{"compound": "(2×1) reconstruction of clean Si(001)", "system": "band of the P-H stretch of PH2 bonded to Si (2 modes per cell) at the reacting site after the step PH3(g) → PH2* + H* (at the two atoms of one dimer (bare Si and bare Ge)), cell covering 2.4 square nanometres", "method": "GGA-PBEsol", "remark": "the product may have lower forms", "harmonic wavenumber (intensity-weighted mean) [cm-1]": 2269}
{"compound": "Q³ α-cristobalite SiO2(101) surface (4.9 SiOH nm⁻²)", "system": "band of the rock of CH3 bonded to C (mixed with the skeletal bend at C bonded to three C and N; the 4th highest in wavenumber of 4 such; one mode per cell) at the reacting site after the step O-H* + Mo(NtBu)2(NMe2)2 → O-Mo(NtBu)2(NMe2)* + HNMe2, cell covering 1.6 square nanometres", "method": "GGA-PBEsol", "remark": "such values missed their lab check in r2SCAN+rVV10; the product may have lower forms; less sure, as it couples to atoms that were held", "harmonic wavenumber [cm-1]": 553}
{"compound": "beta-Si3N4", "system": "complex formed by substitutional carbon on the nitrogen site and interstitial oxygen, charge +1, Cs symmetry, local vibrational mode: the highest of 2, mainly a stretch of O-C", "method": "HSE06 at r²SCAN's lattice", "harmonic wavenumber [cm-1]": 1775}